At the HSE06 level, Ag substituting for Cd (site 4 of 8) in monoclinic Cd8S4SeTe3 (space group Cm) (6.25% Ag substitution) shows a calculated widest gap near the Fermi level of 0.993 eV and a calculated gap between filled and empty levels of 0.000 eV.
At the r2SCAN level, Mo2C (space group Pbcn) shows a density of states within about 0.4 eV of the Fermi level of 0.549 states/eV per atom.
According to PBEsol, monoclinic V3Se4 (space group C2/m) has a net magnetic moment of 0.3 μB/atom.
At the HSE06 level, the (10-11) surface of ScHf2Zr4 (space group R-3m) (8.2 Å film) shows a calculated band gap of 0.0 eV.
At the r2SCAN level, Cd substituting for Mg (14-fold site) in tetragonal Ca2Mg3Y (space group P4/mmm) (substituted fraction x = 1/12) shows a lattice constant a of 3.854 Å, a lattice constant c of 12.04 Å, a mean distance from the doped site to its 14 nearest neighbours of 3.564 Å and a change in volume per atom of -0.917 %.
According to HISS+SOC, a (100) surface slab of KLiS (thickness ≈ 13 Å, Cs substituted for the outermost K) has a calculated band gap of 3.5 eV.
According to HSE06, monoclinic Y3Sc2In3N8 (space group Cm) has a calculated widest gap near the Fermi level of 2.060 eV and a calculated gap between filled and empty levels of 2.060 eV.
According to r2SCAN+D3(BJ), In5GaSe6 (space group Cm) has a formation energy of -0.7 eV/atom.
According to HSE06, O substituting for N (site 3 of 7) in Sc4In3N7 (space group Imm2) (1 in 14) has a calculated gap between filled and empty levels of 0.000 eV.
At the PBEsol level, a neutral Pt-on-Nb antisite (8-fold site) in hexagonal Nb5Pt3O (space group P63/mcm) (36-atom simulation cell, with respect to the elemental phases) (remark: doubtful) shows a formation energy of 0.5 eV.
According to r2SCAN+rVV10, a neutral missing H atom in tetragonal BaHAt (space group P4/nmm) (24-atom simulation cell, with respect to the elemental phases) (remark: doubtful: it includes the strain energy of another functional's geometry) has a formation energy of 1.2 eV.
At the WC level, 4H-Ag (space group P63/mmc) shows a density of states within about 0.4 eV of the Fermi level of 0.284 states/eV per atom.
According to rMS-RPBEl, a neutral Fe-on-Al antisite (14-fold site) in tetragonal NdFe4Al8 (space group I4/mmm) (supercell size: 26 atoms) has a density of states within about 0.4 eV of the Fermi level of 0.588 states/eV per atom, a spin polarisation near the Fermi level of -20.45 %, a net spin moment of the cell of 21.95 μB and a largest spin moment on one atom of 2.717 μB.
At the r2SCAN+rVV10 level, a 2D form of monoclinic FeCoTe4 (space group P2/m) (1 layer thick) shows a formation energy of 0.0 eV/atom.
According to LC-ωPBE, a neutral Cs self-interstitial in tetragonal Cs2TaOCl5 (space group I4mm) (supercell size: 36 atoms) has a largest spin moment on one atom of 0.742 μB.
According to PBEsol, O substituting for N in triclinic In5AlNP5 (space group P1) (substituted fraction x = 1/4) has a substitution energy of -2.5 eV.